Computed values

According to r2SCAN meta-GGA, CaSF (Cmce) has a F rms displacement from equilibrium along a, ⟨u_a²⟩^(1/2), at 298 K of 0.104 Å, a square root of the b-axis mean-square displacement of F at 298 K of 0.102 Å and an rms displacement of F along c at 298 K of 0.104 Å.

According to r2SCAN meta-GGA, YRuSi (Pnma) has a Si rms displacement from equilibrium along a, ⟨u_a²⟩^(1/2), at 298 K of 0.069 Å, a square root of the b-axis mean-square displacement of Si at 298 K of 0.071 Å and an rms displacement of Si along c at 298 K of 0.084 Å.

At the r2SCAN meta-GGA level, CdGaON (Pca21) shows a Cd rms displacement from equilibrium along a, ⟨u_a²⟩^(1/2), at 298 K of 0.093 Å, a square root of the b-axis mean-square displacement of Cd at 298 K of 0.079 Å, an rms displacement of Cd along c at 298 K of 0.100 Å, a Ga rms displacement from equilibrium along a, ⟨u_a²⟩^(1/2), at 298 K of 0.066 Å, a square root of the b-axis mean-square displacement of Ga at 298 K of 0.069 Å and an rms displacement of Ga along c at 298 K of 0.067 Å.

According to r2SCAN meta-GGA, YScO2Se (P21/m) has an Y rms displacement from equilibrium along a, ⟨u_a²⟩^(1/2), at 298 K of 0.076 Å, a square root of the b-axis mean-square displacement of Y at 298 K of 0.068 Å, an rms displacement of Y along c at 298 K of 0.069 Å, a Sc rms displacement from equilibrium along a, ⟨u_a²⟩^(1/2), at 298 K of 0.086 Å, a square root of the b-axis mean-square displacement of Sc at 298 K of 0.079 Å and an rms displacement of Sc along c at 298 K of 0.074 Å.

At the r2SCAN+U level, SrMgNiF6 (P-31c) shows an rms displacement of Sr along c at 298 K of 0.080 Å, a √⟨u_⊥c²⟩ of Sr at 298 K of 0.099 Å, an rms displacement of Mg along c at 298 K of 0.102 Å, a √⟨u_⊥c²⟩ of Mg at 298 K of 0.087 Å, an rms displacement of Ni along c at 298 K of 0.098 Å and a √⟨u_⊥c²⟩ of Ni at 298 K of 0.083 Å.

According to r2SCAN+rVV10, NiAs-type ScTe (P63/mmc) has an rms displacement of Sc along c at 298 K of 0.086 Å, a √⟨u_⊥c²⟩ of Sc at 298 K of 0.104 Å, an rms displacement of Te along c at 298 K of 0.088 Å and a √⟨u_⊥c²⟩ of Te at 298 K of 0.085 Å.

According to r2SCAN meta-GGA, KNd2NbO6 (C2/m) has a K rms displacement from equilibrium along a, ⟨u_a²⟩^(1/2), at 298 K of 0.094 Å, a square root of the b-axis mean-square displacement of K at 298 K of 0.104 Å, an rms displacement of K along c at 298 K of 0.115 Å, a Nd rms displacement from equilibrium along a, ⟨u_a²⟩^(1/2), at 298 K of 0.068 Å, a square root of the b-axis mean-square displacement of Nd at 298 K of 0.066 Å and an rms displacement of Nd along c at 298 K of 0.070 Å.

According to r2SCAN+rVV10, B2H6 (P21/c) has a B rms displacement from equilibrium along a, ⟨u_a²⟩^(1/2), at 298 K of 0.237 Å, a square root of the b-axis mean-square displacement of B at 298 K of 0.229 Å, an rms displacement of B along c at 298 K of 0.236 Å, a H rms displacement from equilibrium along a, ⟨u_a²⟩^(1/2), at 298 K of 0.314 Å, a square root of the b-axis mean-square displacement of H at 298 K of 0.306 Å and an rms displacement of H along c at 298 K of 0.298 Å.

According to r2SCAN meta-GGA, ZnAuF6 (P21/c) has a F rms displacement from equilibrium along a, ⟨u_a²⟩^(1/2), at 298 K of 0.130 Å, a square root of the b-axis mean-square displacement of F at 298 K of 0.129 Å and an rms displacement of F along c at 298 K of 0.131 Å.

According to r2SCAN+rVV10, GdOBr (P4/nmm) has an rms displacement of Gd along c at 298 K of 0.101 Å, a √⟨u_⊥c²⟩ of Gd at 298 K of 0.071 Å, an rms displacement of O along c at 298 K of 0.110 Å, a √⟨u_⊥c²⟩ of O at 298 K of 0.073 Å, an rms displacement of Br along c at 298 K of 0.108 Å and a √⟨u_⊥c²⟩ of Br at 298 K of 0.112 Å.

At the r2SCAN+rVV10 level, Cu(HSeO3)2·2H2O (P21/c) shows a Se rms displacement from equilibrium along a, ⟨u_a²⟩^(1/2), at 298 K of 0.101 Å, a square root of the b-axis mean-square displacement of Se at 298 K of 0.105 Å, an rms displacement of Se along c at 298 K of 0.091 Å, an O rms displacement from equilibrium along a, ⟨u_a²⟩^(1/2), at 298 K of 0.132 Å, a square root of the b-axis mean-square displacement of O at 298 K of 0.138 Å and an rms displacement of O along c at 298 K of 0.115 Å.

At the r2SCAN meta-GGA level, KNO3-IV shows an O rms displacement from equilibrium along a, ⟨u_a²⟩^(1/2), at 298 K of 0.172 Å, a square root of the b-axis mean-square displacement of O at 298 K of 0.154 Å and an rms displacement of O along c at 298 K of 0.166 Å.